Calculated properties

Formula	Symmetry	Method	Result
tetragonal RbLiPb₂Cl₆	P4/mmm, #123	PBE	hole effective mass (harmonic mean over directions) 0.221 m0
cubic PbCaZrTiO₆	F4̄3m, #216	SevenNet-0 (machine-learned potential)	enthalpy of formation -2.7 eV atom⁻¹